| crystal | symmetry | theory | bulk modulus B0 [GPa] |
|---|---|---|---|
| CaCo2Ga2 | I4/mmm | PET-OMat-S (machine-learned potential) | 80 |
| LaFe2Sn | P63/mmc | MACE-MPA-0 (machine-learned potential) | 69 |